We ran PET-OMAD-S (machine-learned potential) on Nb substituting for Mo (site 3 of 5) in W3Mo5 (Pmm2) (1 in 20) and found that its ΔE_sub is -0.27 eV.
We ran r²SCAN+rVV10 on In substituting for Sn (site 1 of 2) in triclinic MoReSn2S8 (P1) (1-in-6 replacement) and found that its ΔE_sub is -0.03 eV.
When Ba substituting for Rb in RbNa2Au3Bi2 (R-3m) (1 in 4) is calculated with vdW-DF (remark: doubtful: it includes the strain energy of another functional's geometry), the ΔE_sub is -0.63 eV.
We ran PBEsol on As substituting for Ge (site 1 of 5) in triclinic Sn4Si4C3Ge5 (P1) (1-in-10 replacement) and found that its ΔE_sub is -0.05 eV.
We ran PBEsol on W substituting for Ta in TaV2Si6 (C222) (1 in 4) and found that its ΔE_sub is 0.32 eV.
We ran r2SCAN on Zn substituting for Mg (4-fold site) in orthorhombic Ba2Mg3In4Al (C222) (1-in-9 replacement) and found that its ΔE_sub is 0.19 eV.
When S substituting for F (site 2 of 3) in orthorhombic FrY2F7 (Cmmm) (1-in-21 replacement) is calculated with r²SCAN+D3(BJ), the ΔE_sub is 5.60 eV.
When Zn substituting for Cu in tetragonal Ti2Pt2NiCuAl2 (P-4m2) (1-in-4 replacement) is calculated with BEEF-vdW (remark: doubtful: it includes the strain energy of another functional's geometry), the ΔE_sub is 0.17 eV.
When In substituting for Ge in kesterite Cu2ZnGeS4 (I-4) (1 in 4) is calculated with PET-OMat-S (machine-learned potential), the ΔE_sub is -0.35 eV.
We ran PBEsol on Li substituting for Si (6-fold site) in benitoite-type BaSi4O9 (1-in-8 replacement) and found that its ΔE_sub is 10.17 eV.
We ran PBEsol on Bi substituting for Al in rhombohedral Al6Ge5 (R-3c) (1-in-24 replacement) and found that its ΔE_sub is 1.32 eV.
When Si substituting for Sb in cubic PdNiSb (F-43m) (1-in-8 replacement) is calculated with r2SCAN, the ΔE_sub is 0.50 eV.